Cu in Fm-3m, Sn solute atom at the (100) surface, substitutional Sn on a mid-terrace top-layer Cu site of unreconstructed vicinal (9 -1 1), 11.4 Å wide terraces, one Sn every 7.6 Å along the [011] step direction; PBEsol (remark: converged only to about 0.04 eV); change in the work function from the clean surface's: 0.00 eV